Computed values

Q: What does r²SCAN+rVV10 give for the etch step F2(g) → F (near the surface, with no covalent bond to it) + F (on the site's own Si), with none of the surface's bonds parted, where F isn't free, but shares its unpaired electron with O, 2.1 Å away (the first reaction of F2 near the Si-O back bond of (*O)3SiF) on silanol-terminated alpha-cristobalite SiO$_2$ (101) surface, 4.9 OH nm⁻², all single silanols (surface unit cell of 1.63 nm²) (remark: this method missed its lab check on barriers; a lower path may exist; a spin crossing wasn't calculated; another bond may react more easily)?
A: The energy barrier from the adsorbed state is 1.23 eV, the energy of the TS referenced to the separated reactants is 1.04 eV and the effective barrier, defined as the largest rise from any state to a later state is 1.23 eV.